Calculated properties

According to RPBE//rev-vdW-DF2, HCOOH* → COOH* + H* on Ru(0001) at a MeCp precoverage of 1.9 nm⁻² (1.59 nm² surface supercell) (remark: any barrier to entering the layer is left out) has an energy of the transition state relative to the gas-phase reactant of 0.50 eV.
At the binary-encounter-Bethe (BEB) theory on G0W0 levels//ωB97X-D3(BJ) level, gaseous AlH3(PMe3) (name: trihydrido(trimethylphosphine)aluminium) (remark: not checked against measurements) shows an electron-impact ionization rate coefficient (Maxwellian electrons, kT = 2 eV) of 5.8e-16 m³/s, an electron-impact ionization rate coefficient (Maxwellian electrons, kT = 3 eV) of 4.5e-15 m³/s, an electron-impact ionization rate coefficient (Maxwellian electrons, kT = 5 eV) of 2.8e-14 m³/s and an electron-impact ionization rate coefficient (Maxwellian electrons, kT = 10 eV) of 1.4e-13 m³/s.
According to DD-PBE0 on HSE06 geometries, Ta_Si in 4H-silicon carbide [P6₃mc] (4H polytype, charge 0, spin 1/2, on the quasi-cubic site of Si, about C1 symmetry, nucleus: Si with 4 C at 1.87 to 1.91 Å, 2.99 Å from the atom with the most spin) (remark: not fully relaxed) has a net spin on the atom (in its Voronoi cell) of 0.019 electrons.
At the hybrid DFT (HSE06) level, the F_O-Ca_Al complex in sapphire (alumina) (charge +1, spin 1/2, about C1 symmetry, nucleus: Al with 6 O at 1.83 to 1.98 Å, 3.28 Å from the atom with the most spin) (remark: the isotropic part lacks core polarization) shows a principal ²⁷Al hyperfine value (smallest in size) of -8.84 MHz, a principal ²⁷Al hyperfine value (middle in size) of -11.5 MHz and a principal ²⁷Al hyperfine value (largest in size) of -11.7 MHz.
According to rev-vdW-DF2, the elementary reaction SiH₃Cl* → SiH₂Cl* + H* on the Si-terminated (111) surface of C54-phase TiSi₂ at a preadsorbed Br coverage of 8.8 nm⁻² (1.36 nm² surface supercell) (remark: the layer has a lower arrangement that the search missed; the barrier may be too high, as the path starts above the reactants' lowest state; the surface itself rearranges; counts from the reactant's rearranged layer; the top may be too high, as its layer is in a higher form than the reactant's; the search may have missed a lower arrangement of the layer; may include a further rebuilding of the surface; the layer is metastable) has a Si-H distance in the transition state (breaking bond) of 1.75 Å, a magnitude of the transition state's imaginary frequency (rigid slab) of 379 cm-1, a net Bader charge on the adsorbate in the transition state of -0.12 e and a zero-point correction to the forward barrier of -0.09 eV.
At the DFT (r2SCAN) level, a V_O carrying 2 extra F atoms near the amorphous Al₂O₃/orthorhombic Hf₀.₅Zr₀.₅O₂(100) interface (0.0 Å deep in a-Al₂O₃, measured from interface 1) (remark: one site in one model; a lower structure may be missing; includes a wider rearrangement of the stack; not checked against measurements) shows a binding energy (positive if bound) relative to 2 free F atoms (charge +2 before and after) of 6.36 eV and a binding energy (positive if bound) relative to 2 free F atoms (Fermi level at the VBM of orthorhombic Hf0.5Zr0.5O2) of 6.36 eV.
At the DFT (LDA) level, In-Gd co-doped wurtzite AlN with 8.33% In and 8.33% Gd on the cation sites (fully relaxed, single Al₄₀In₄Gd₄N₄₈ SQS) shows a longitudinal sound speed along c at open circuit of 8.85 km/s.
According to RPBE//rev-vdW-DF2, the transfer of one chlorine atom from SiHCl₃* to the surface, leaving SiHCl₂*, on CoSi(100) (Co/Si-terminated, 3.4 preadsorbed CH₂CHCH₂/nm²) (1.17 nm² surface supercell) (remark: the layer rearranges into a higher form than its reference, and a lower one may exist; the barrier may be too high, as the path starts above the reactants' lowest state; the barrier may be too low, as DFT didn't follow the whole path) has a reverse activation barrier from the separately adsorbed products of 0.90 eV.
At the HISS + one-dimensional multiphonon theory with HSE06 coupling level, C_N in disilicon dinitride oxide (Si₂N₂O) [Cmc2₁] (net spin moment: 0 μB for charge +1, 1 μB for charge 0) (remark: such values missed their lab check badly, and real capture can be far faster) shows a direct multiphonon capture cross-section at 300 K (hole capture at charge 0) of 3.1e-15 cm².
According to DFT (r2SCAN), Al on Zr's site next to C on O's site in monoclinic ZrO2 [P21/c] (charge +3, on the O site with 3 Zr at 2.05 to 2.16 Å) (remark: such values missed their lab check) has an initial-state O 1s binding-energy shift from the perfect crystal (one atom 3.6 Å from the defect's centre, the lower in value of 2 sorts there) of 0.59 eV, an initial-state O 1s binding-energy shift from the perfect crystal (one atom 3.6 Å from the defect's centre, the higher in value of 2 sorts there) of 1.08 eV, an initial-state O 1s binding-energy shift from the perfect crystal (one atom 3.9 Å from the defect's centre) of 0.52 eV and an initial-state O 1s binding-energy shift from the perfect crystal (one atom 5.6 Å from the defect's centre) of 0.80 eV.
According to r²SCAN on HSE06 geometries, La_Zr in zirconium silicate (ZrSiO₄) [I4₁/amd] (charge 0, spin 1/2, about C1 symmetry, nucleus: Si with 4 O at 1.59 to 1.65 Å, 1.65 Å from the atom with the most spin) (remark: the defect's images may have set the spin's place; the isotropic part lacks core polarization) has an isotropic ²⁹Si hyperfine coupling a of 24.0 MHz and an axial ²⁹Si hyperfine coupling b (A∥ = a + 2b) of -0.69 MHz.
According to LAK on r²SCAN geometries, an O atom (bonded to 2 In and 2 Zn at 1.95 to 2.22 Å) in amorphous In-Zn-O with In:Zn = 2:1 (quenched structure 8, no defects) (remark: such values missed their lab check; a learned potential made the glass) has a quadrupole coupling C_Q of ¹⁷O of 2.29 MHz.
According to r²SCAN ΔSCF, Ca on Ga's site next to Ge on Ga's site in wurtzite GaN [P63mc] (charge 0, atom: N with 1 Ge at 1.83 Å, 2 Ga at 1.93 Å and 1 Ca at 2.25 Å, 1.8 Å from the defect) (remark: such values missed their lab check) has a core-level N 1s binding-energy shift (relative to the perfect crystal) of -0.25 eV, an initial-state part of the N 1s shift (relative to the perfect crystal) of -0.40 eV and a final-state (screening) part of the N 1s shift (relative to the perfect crystal) of 0.15 eV.
At the PBEsol ΔSCF on r²SCAN+rVV10 geometries level, a C atom (in C6H19HfN4; bonded to 3 H and N; one of 2 alike) of the adsorbed product of the step N-Hf(NEtMe)3* + N2H4 → N-Hf(NEtMe)2(NHNH2)* + HNEtMe (earlier: Hf(NEtMe)4 binds at N-H and loses NEtMe as HNEtMe) on NH₂- and NH-covered beta-phase Si₃N₄(0001) (6.0 and 6.0 per nm², respectively) (adsorbed at an areal density of 0.67/nm²) (remark: not checked against measurements; the product may have lower forms) shows a core-level C 1s binding-energy shift (relative to C bonded to 3 H and N in gaseous Hf(NEtMe)4, a mean over 4 such atoms) of -1.39 eV.
At the r²SCAN+rVV10 level, the band of the antisymmetric C-H stretch of CH2 bonded to two C (2 modes per cell) at the reacting site after the step Ru(EtCp)2 → C14H17Ru* + H* (Ru(EtCp)2 dissociates at a C-H bond of an ethyl's CH3) on bare Ir(111) (1.0 nm² cell) (remark: the product may have lower forms) shows a mean length of the stretching bonds of 1.099 Å and a Cartesian force constant between the bond's two atoms (along the bond) of 28.1 eV/Å².
According to r²SCAN+rVV10//rev-vdW-DF2, dissociation of adsorbed HCOOH into adsorbed HCO and OH on Mo(321) with 2.4 cyclopentadienyl (Cp) per nm² already adsorbed (1.67 nm² surface supercell) (remark: the same calculation in rev-vdW-DF2 missed its lab check on clean surfaces' barriers; the layer has a lower arrangement that the search missed; any barrier to entering the layer is left out) has an energy of the transition state relative to the gas-phase reactant of -1.77 eV.
According to LAK on r²SCAN geometries, an O atom (bonded to 1 In and 2 Ga; 3.84 Å from the defect) at interstitial H (charge -1; as H on metal; nearest metals In at 1.8 Å, Ga at 2.2 Å, Ga at 2.5 Å, Ga at 2.7 Å and In at 2.8 Å) in amorphous InGaZnO_x (In/Ga/Zn molar ratio 1/4/1) (remark: such values missed their lab check; a learned potential made the glass; usually not the lowest form at this charge; includes a lasting rearrangement of the glass) has a quadrupole coupling C_Q of ¹⁷O of 3.94 MHz.
According to DFT (r2SCAN), Ru at the Σ9 (221)[11̄0] symmetric tilt grain boundary in fcc Rh (substituted for Rh, areal solute concentration 2.31 atoms/nm²) has a shortest Ru-Rh distance of 2.66 Å, a Bader charge of the Ru solute of 0.26 e and an expansion normal to the boundary, relative to the clean one of 0.00 Å.
At the HISS level, Mo on Ga's site in zinc-blende GaP [F-43m] (net spin 2 μB at charge +1 and 1 μB at charge 0) shows a mass-weighted displacement ΔQ between the charge states (+1/0) of 1.03 amu^½ Å and a largest displacement of an atom between the charge states (+1/0) of 0.03 Å.
According to DD-r²SCAN, Li on Zn's site next to Li on Zn's site in InGaZnO4 [P2/m] (with its cations ordered, net spin 0 μB at charge 0 and 1 μB at charge -1, in a metastable form at charge -1) (remark: one vibration describes it poorly; such barriers missed their lab check, and real ones can be far lower) has a classical capture barrier from the configuration-coordinate curves (hole capture at charge -1) of 1.06 eV.
According to LDA on r²SCAN+rVV10 geometries, Zn substituting for Ga at the 180° domain wall on (213̄0) in wurtzite GaN (IDB* wall with one kink per 2.5 unit cells, moving by kink propagation, q = -1, wall area per defect 87 Å²) (remark: not checked against measurements) has a barrier for the same area of wall without the defect of 1.146 eV.
According to DFT (r2SCAN), Y on Hf's site next to Y on Zr's site in HfZrO4 [Pc] (polar orthorhombic phase, Hf and Zr in alternate (001) planes, charge 0, atom: Y with 7 O at 2.17 to 2.38 Å, part of the defect) has a Bader charge of Y (ground state) of 2.24 e.
According to HSEsol, Al on Si's site next to B on Si's site in HfSiO4 [I41/amd] (in its lowest form at each charge) (remark: the pair may not be bound; not checked against measurements) has a lowest principal value of the elastic dipole (positive if it expands the crystal) (charge -2, Fermi level at the valence band top) of -2.2 eV, a middle principal value of the elastic dipole (positive if it expands the crystal) (charge -2, Fermi level at the valence band top) of -2.0 eV and a highest principal value of the elastic dipole (positive if it expands the crystal) (charge -2, Fermi level at the valence band top) of 1.1 eV.
At the r²SCAN+rVV10 on rescaled r²SCAN geometries level, B trapped at a vacancy of Sc in ScAl [Pm-3m] (B next to 4 Al and 3 Sc) (remark: not checked against measurements; a site further from the vacancy may bind it more) shows a binding energy of interstitial B to the vacancy (positive if they attract, without zero-point energy) of -0.39 eV and a binding energy of interstitial B to the vacancy (positive if they attract, with zero-point energy from r2SCAN) of -0.34 eV.
According to HSE06 ΔSCF on r²SCAN+rVV10 geometries, a surface O atom (bonded to H and Si, and to In of the adsorbate; donating an H bond to O; 0.1 Å below the adsorbate-free surface's top heavy atom) beside the adsorbed product of the step O-InMe2* + NH3 → O-InMe(NH2)* + CH4 (earlier: InMe3 binds at O-H and loses Me as CH4) on OH-terminated α-cristobalite SiO₂(101) bearing 4.9 single Si–OH groups per square nanometer (adsorbed at an areal density of 0.61/nm²) (remark: its lab check passed, but had no case like this; the product may have lower forms) has a core-level O 1s binding energy (from the vacuum level of the adsorbate-free surface, calibrated to one measured line) of 539.30 eV and a core-level O 1s binding-energy shift (relative to the substrate's own line) of 1.35 eV.
According to TASK on r²SCAN geometries, MgZnO₂ in space group Pmc2₁ doped to 2.6×10²¹ cm⁻³ with W on the Zn sublattice (12.5% of sites) (ordered alloy, charge-neutral dopants repeated periodically, cell at the pristine-host r2SCAN lattice, dopant site symmetry m (Cs), spin-orbit omitted) (remark: not checked against measurements; the host is distorted throughout the cell; another form is close in energy, and other methods may prefer it; the valence band edge is ill-defined) has a shift on doping of the lowest level into which the valence band edge splits (majority spin) of -0.537 eV, a spectral weight of the lowest level into which the valence band edge splits (majority spin) of 12 %, a shift on doping of the second-lowest level into which the valence band edge splits (majority spin) of -0.075 eV and a spectral weight of the second-lowest level into which the valence band edge splits (majority spin) of 41 %.
At the RPBE on r²SCAN geometries level, Bi migration by the vacancy mechanism in TaN [P-62m] (on Ta's site, paired with a vacancy of Ta) (remark: the same calculation in r2SCAN missed its lab check; may not be converged with the cell's size) shows an activation energy of diffusion at a fixed vacancy concentration of 4.54 eV.
According to hybrid DFT (HSE06), Cd_Ga in beta-gallium oxide [C2/m] (lowest-energy structure taken separately for each charge) (remark: the supercell may bias an open shell's anisotropy; not checked against measurements) has a change in formation energy at a hydrostatic volume change of -1.5% (charge +1, Fermi level at the valence band top) of 143 meV, a change in formation energy at a hydrostatic volume change of +1.5% (charge +1, Fermi level at the valence band top) of -145 meV, a change in formation energy at -2% biaxial strain in the (001) plane (charge +1, Fermi level at the valence band top) of 240 meV, a change in formation energy at -1% strain under uniaxial stress along [100] (charge +1, Fermi level at the valence band top) of 10 meV and a change in formation energy at +1% strain under uniaxial stress along [100] (charge +1, Fermi level at the valence band top) of -10 meV.
At the r²SCAN with a full core hole level, an O atom (of a hydroxyl; neighbours Ga at 2.03 Å (which has 4 O), Ga at 2.10 Å (5 O), Zn at 2.36 Å (5 O); H at 0.981 Å; 0.98 Å from the defect) at interstitial H (charge +1; as a hydroxyl; nearest metals Ga at 2.4 Å, Ga at 2.4 Å, Ga at 2.5 Å, Ga at 2.9 Å and Zn at 3.1 Å) in amorphous Ga-Zn-O with Ga:Zn = 5:1 (remark: such values missed their lab check; a learned potential made the glass) shows a shift of the onset of the O K-edge absorption (relative to the same atom without the defect) of 1.72 eV and a shift of the centroid of the O K-edge absorption (relative to the same atom without the defect) of 0.64 eV.
According to r²SCAN+rVV10, a C atom (in C5MoO5; bonded to O and Mo, and to Cu of the surface; one of 4 alike) of reacted Mo(CO)6 (split into C5MoO5 (on Cu) and CO (on Cu)) on bare Cu(100) (coverage 0.99 per nm²) (remark: other products may be lower) has a bond length C-O of 1.16 Å, a bond length C-Mo of 2.06 Å, a bond length C-Cu (to the surface) of 2.25 Å and a height above the adsorbate-free surface's top heavy atom of 2.3 Å.
At the DD-PBE0 on HSE06 geometries level, the Si_La-Ge_La complex in hexagonal lanthanum oxide [P3̄m1] (charge -1, spin 1/2, about C1 symmetry, nucleus: Si with 4 O at 1.62 to 1.68 Å and 1 La at 3.22 Å, part of the defect, 4.25 Å from the atom with the most spin) (remark: this charge is never the stable one; the isotropic part lacks core polarization) shows an isotropic ²⁹Si hyperfine coupling a of -5.68 MHz and an axial ²⁹Si hyperfine coupling b (A∥ = a + 2b) of -0.32 MHz.
According to r²SCAN with HSE06 band edges, Pd_Al in GaAl₃P₄ [P4̄3m] (chemically ordered alloy, growth conditions giving the lowest formation energy, Δμ(Pd) = -0.74 eV, Δμ(Al) = -1.12 eV with respect to elemental Pd and Al) (remark: not checked against measurements) has a formation energy with Fermi level at valence band top (charge +2) of 1.76 eV, a formation energy with Fermi level at valence band top (charge +1) of 1.88 eV, a formation energy with Fermi level at valence band top (charge 0) of 2.45 eV, a formation energy with Fermi level at valence band top (charge -1) of 3.64 eV, a formation energy with Fermi level at valence band top (charge -2) of 5.58 eV and a formation energy with Fermi level in mid gap of 2.45 eV.